Computed values

vapor-phase conversion of Co(CH₂CHCH₂)(CO)₃ and Al(CH₃)₂Cl into CoCl(CO)₃ and Al(CH₂CHCH₂)(CH₃)₂ by exchange of ligands; PW6B95-D3(BJ)//ωB97X-D3(BJ) (remark: not checked against measurements; DFT didn't confirm the whole path); singlet TS enthalpy at 298 K with respect to the isolated reactants (step 1 of 2): 53.9 kJ/mol
gas-phase silylation RuCp2 + SiH4 → Ru(SiH3)Cp + CpH; PW6B95-D3(BJ)//ωB97X-D3(BJ) (remark: not checked against measurements); singlet TS enthalpy at 298 K with respect to the isolated reactants (step 1 of 2): 147.7 kJ/mol
clean ruthenium (0001) surface, HfCl4 adsorbed on a full inhibitor layer of diethyl disulfide (bound by Et2S2 → 2 C2H5S*; 2.5 per nm²), slab cell with a surface area of 1.57 nm²; optB88-vdW//r2SCAN+rVV10 (remark: not checked against measurements; it binds more strongly between the inhibitors; the inhibitors move aside, over an unknown barrier); adsorption energy of the intact molecule, negative when bound: -0.64 eV
Si/Ti-terminated (0001) face of Ti₅Si₃ with one carbon atom substituted at a top-layer silicon site; rev-vdW-DF2; h_C above the clean-surface top atomic plane: -0.48 angstrom; Δr(C) relative to the lattice site: 0.69 angstrom; d_min(C–Ti): 2.09 angstrom; Bader charge on C: -1.75 e; maximum relaxation distance of any host atom: 0.52 angstrom
amorphous HfO2 with 6.7 OH per nm², reaction O-H* + HfCl4 → O-HfCl3* + HCl at a full inhibitor layer of 3-hexyne (bound by hexyne + H* → C6H11*; 2.5 per nm²), 1.19 nm² cell; ωB97M-V//r2SCAN+rVV10 (remark: not checked against measurements; includes a rearrangement of the surface; one patch of a glass that a learned potential made); ETS relative to the separated reactants: -0.62 eV; ETS − EIS, with the adsorbed state as initial state (IS): 1.38 eV; TS energy on the inhibited surface relative to that on the uninhibited surface, each at its best site: 0.99 eV; ΔE_rxn (separated reactants → adsorbed products): -0.72 eV; overall reaction energy, separated reactants to separated products: -0.47 eV
GaN (space group P6₃mc), aluminum on the gallium site at the (101̄0) inversion domain boundary (IDB*), charge state 0; PBEsol on r2SCAN geometries (remark: not checked against measurements); segregation energy at the site closest to the fault plane (negative = bound): -0.032 eV; minimum segregation energy among sites near the fault, negative if attractive: -0.052 eV
hydroxyl-terminated β-Ga₂O₃(010), 5.8 terminal OH and 5.8 bridging OH per nm², reaction O-H* + ZrCl4 → O-ZrCl3* + HCl (first ligand exchange), lateral cell area of 1.37 nm²; transition-state theory on HSE06-D3(BJ)//r2SCAN+rVV10 (remark: r2SCAN+rVV10 missed its lab check on barriers; other bonds change too; the products lie above the transition state); log₁₀ of the first-order rate constant for reaction from the adsorbed state, in s⁻¹, at 100 °C: 1.4; log₁₀ of the first-order rate constant for reaction from the adsorbed state, in s⁻¹, at 200 °C: 3.7; log₁₀ of the first-order rate constant for reaction from the adsorbed state, in s⁻¹, at 300 °C: 5.2; log₁₀ of the first-order rate constant for reaction from the adsorbed state, in s⁻¹, at 400 °C: 6.3
Ru2NbAl (space group Fm-3m); r2SCAN+SOC (remark: not checked against measurements; it has a gap in HSE06, so may be no metal); total EPC strength λ: 0.0402; transport electron-phonon coupling constant λtr: 0.0388; ω_log: 22.2 meV
gaseous NiPr2, name: diisopropylaminyl radical; ωB97M-V//ωB97X-D3(BJ); energy of the rearranged cation relative to the cation at the neutral geometry: -3.64 eV; energy change of the anion on relaxation from the neutral geometry: -0.17 eV
HCHO on tetragonal MoSi₂(112) with Si termination; detailed balance with unit sticking on r2SCAN+rVV10//rev-vdW-DF2 (remark: the same calculation in rev-vdW-DF2 missed its lab check on binding energies); lg(k_des/s⁻¹) at T = 200 °C: -3.1; lg(k_des/s⁻¹) at T = 300 °C: 0.5; lg(k_des/s⁻¹) at T = 400 °C: 2.9
HCl adsorbed on hydroxylated α-Al₂O₃(11̄02), with 4.1 terminal OH and 4.1 bridging OH per nm², coverage 0.82 per nm², reacted: split into Cl (on Al) and H (on O), 1 Cl-H bond opened; r2SCAN+rVV10; shortest bond from adsorbate Cl to surface Al: 2.25 angstrom; shortest bond from adsorbate H to surface O: 0.97 angstrom; d_min(H···Cl) for O-H···Cl hydrogen bonds donated by the surface: 2.08 angstrom
C2H4 adsorbed on Si-terminated C54-TiSi2(111); rev-vdW-DF2; ΔZPE of adsorption: 0.04 eV; net Bader charge of the adsorbate: -1.12 e; work function change upon adsorption at one adsorbate per 1.36 nm²: -0.39 eV; ω_max of the adsorbate (harmonic): 3002 cm-1
the gas-phase dissociative electron attachment e⁻ + CF3OO → CF3O⁻ + O, parent molecule: trifluoromethylperoxyl radical; B2GP-PLYP-D3(BJ)//ωB97X-D3(BJ) (remark: not checked against measurements); 0 K thermochemical threshold energy: -2.07 eV
initially bare amorphous InGaZnO4, after adsorbing 6.0 HBr per nm², removal of one surface atom as GaBr3(g), 1.16 nm² cell; r2SCAN+rVV10 (remark: not checked against measurements; a rebuilt layer, which a real surface needn't reach; an upper bound; one patch of a glass that a learned potential made); ΔE_removal at the most favorable site found, with any ligands drawn from the surface: 3.76 eV
S vacancy near the interface of a-SiO₂ on ML MoS₂, 1.5 Å deep in single-layer MoS₂ (interface 2), Mo-coordinated site, CN = 3; HISS (remark: one site in one model; a nearby site is lower; the defect moves or rebonds away from this site; not converged with the cell's size; a broken-symmetry spin state; the same calculation in HSE06 missed its lab check); effective correlation energy U for defect charge q = 0: 1.00 eV; effective correlation energy U for defect charge q = -1: 0.90 eV
NbI₅⁺(g) dissociating from its rearranged geometry to NbI₄(g) and I⁺(g); ωB97M-V//ωB97X-D3(BJ) (remark: not checked against measurements; far from the other functionals; includes a large, rough spin-orbit shift); dissociation energy D_0: 3.20 eV
isolated neutral Cr–Se atom pair, vs. Ecm, classical scattering on the repulsive part of V(r), lowest state found; scalar-relativistic Hartree-Fock (remark: not checked against measurements); σm at 100 eV: 3.89 Å²; σm at 300 eV: 2.39 Å²; σm at 1000 eV: 1.21 Å²; σm at 3000 eV: 0.601 Å²
polar Pca2₁ ZrO₂ with cation-site Y and anion-site F fractions of 3.12% and 1.56% respectively, zero stress, one Zr₃₁YO₆₃F special quasirandom structure (SQS); DFT-LDA (remark: not checked against measurements); calculated bandgap (counting any defect levels): 3.9 eV
GeS₂ in the amorphous state, one Ar atom, single-cell bottleneck, center-to-nearest-atom distance 2.17 Å in the pristine glass, closest approach 3.23 Å between Ar and S, evaluated at the transition state; r2SCAN+rVV10 (remark: a learned potential made the glass; the top is approximate, as no saddle converged); maximum guest harmonic frequency in the frozen-host approximation: 150 cm-1; rigid-host harmonic frequency ω of guest mode 2 (in descending order of frequency): 80 cm-1
amorphous SiO₂ with 1.4 free OH per nm², ligand transfer O* + SO2Cl2 → O-SO2Cl* + Cl*, which hands Cl to a top Si atom (originally bonded to 4 O), A = 1.45 nm² per surface cell; r2SCAN+rVV10 (remark: one patch of a glass that a learned potential made; the site is in a strained three-membered ring; the surface is metastable, as it has a lower form); ZPE correction to the activation energy from the adsorbed state: -0.03 eV; ZPE(TS) − ZPE(separated reactants): 0.01 eV; ZPVE correction to the adsorption energy before reaction: 0.04 eV; difference in zero-point vibrational energy between the product and the separated reactants: 0.05 eV
wurtzite AlN co-doped with Li (16.7% of cation sites) and Ta (16.7% of cation sites), cell and ions relaxed to zero stress, one Al₃₂Li₈Ta₈N₄₈ SQS cell, single ferroelectric domain; r2SCAN+rVV10 (remark: not checked against measurements); elastic stiffness constant C11: 285 GPa; elastic stiffness constant C12: 138 GPa; elastic stiffness constant C13: 112 GPa; elastic stiffness constant C33: 169 GPa; elastic stiffness constant C44: 103 GPa
amorphous 1:3:2 indium-gallium-zinc oxide, pristine structure; LAK on r2SCAN geometries (remark: such values missed their lab check; a learned potential made the glass); ¹⁷O NMR quadrupolar coupling C_Q (mean absolute value, averaged over 6 melt-quench models): 3.94 MHz; lower end of the range of mean ¹⁷O C_Q magnitudes across 6 quenched samples: 3.66 MHz; upper end of the range of mean ¹⁷O C_Q magnitudes across 6 quenched samples: 4.13 MHz; scatter (1σ) of the mean size of the quadrupole coupling C_Q of ¹⁷O (over 6 quenched samples): 0.16 MHz; mean size of the quadrupole coupling C_Q of ⁶⁷Zn (mean over 6 quenched samples): 22.3 MHz; mean size of the quadrupole coupling C_Q of ⁶⁷Zn (lowest of 6 quenched samples): 20.3 MHz
fluorinated w-ZnO(101̄0) (11.9 F/nm²), ligand transfer F* + AlCl(CH3)2 → Cl* + AlF(CH3)2, which hands Cl to a top Zn atom (originally bonded to 4 F and 1 O; already with 1 Cl in place of as many F), A = 1.34 nm² per surface cell; r2SCAN+rVV10 (remark: this method missed its lab check on barriers; a higher saddle may lie on the way; a lower path may exist; the surface is metastable, as it has a lower form); forward activation barrier starting from the adsorbed reactant: 0.14 eV; transition state energy with respect to the separated reactants: -1.88 eV; ETS − E_products(ads): 0.53 eV; overall activation energy with desorption included, taken as the largest climb from any state to a later one: 1.76 eV
TiO₂ in the anatase structure with Ti-site substitution of 1 Zr per 8 f.u., film orientation: (101), biaxial strain: +2%, SG: P1; r2SCAN+rVV10 (remark: not checked against measurements); E(strained) − E(stress-free): 24.3 meV per formula unit; ⟨σ∥⟩ (tension positive): 5.3 GPa